Simulation summary

- HoOCl (P4/ncc, #130): HSE06 (remark: 4f levels left out) calculated VBM–CBM gap 6.25 eV
- Zr<sub>12</sub>Ti<sub>3</sub>CrRu<sub>8</sub>O<sub>4</sub> (R-3m, #166): r²SCAN formation enthalpy -1.22 eV/atom